Calculated properties

At the DFT-r2SCAN level, Li2Fe3TeO8 (P63mc) (remark: doubtful: the cell isn't fully relaxed) shows a density of states within about 0.4 eV of the Fermi level of 0.244 states/eV per atom, a spin polarisation near the Fermi level of -98.88 % and a largest spin moment on one atom of 4.008 μB.

At the DFT-PBE level, La5Pb3 (P63/mcm) shows a density of states within about 0.4 eV of the Fermi level of 1.083 states/eV per atom.

At the DFT-PBE level, AgCuAs2S2 (Pmn2_1, orthorhombic) shows a density of states within about 0.4 eV of the Fermi level of 0.097 states/eV per atom.

At the DFT-PBEsol level, LaAl3C3 (P63/mmc) (+2.4% biaxial strain in the (0001) plane, other dimensions held) shows a density of states within about 0.4 eV of the Fermi level of 0.155 states/eV per atom and a mean in-plane stress, positive in tension of 7.855 GPa.